1. α-cristobalite SiO2(101) slab with single (Q3) silanols at a coverage of 4.9 nm⁻², C atom (in a molecule with no bond to the surface; bonded to 3 H and N; one of 8 alike) of intact adsorbed Zr(NMe2)4, coverage 0.61 × 10¹⁴ cm⁻²: HSE06 ΔSCF on r²SCAN+rVV10 geometries (remark: not checked against measurements; at best metastable, as a reacted form is lower) core-level C 1s binding-energy shift (relative to C bonded to 3 H and N in gaseous Zr(NMe2)4, a mean over 8 such atoms) 0.40 eV